r2SCAN+rVV10 gives InAl2Sb3 in Cc a stiffness matrix element C46 of -8.2 GPa.

r2SCAN gives Ca5Sn2 in Ibam a V/N of 32.1 Å³/atom.

r2SCAN predicts that Ti2Pt9Al in P4/mmm has a small-sphere absorption in water over the 400–700 nm range of 7.1 μm²/μm³ and a small-sphere absorption in water over the 700–1350 nm range of 2.8 μm²/μm³.

r2SCAN predicts that La2TiAu3Ge4 in P-4m2 has a ħω_p of 2.10 eV, a root-mean-square Fermi velocity of 2.96 ×10⁵ m/s, a bulk resistivity × electron mean free path of 39.8 ×10⁻¹⁶ Ω m², a plasma frequency along the direction where it is lowest of 0.97 eV, a largest intraband plasma frequency of 2.49 eV and a figure of merit ρλ along the optimal transport axis of 29.5 ×10⁻¹⁶ Ω m².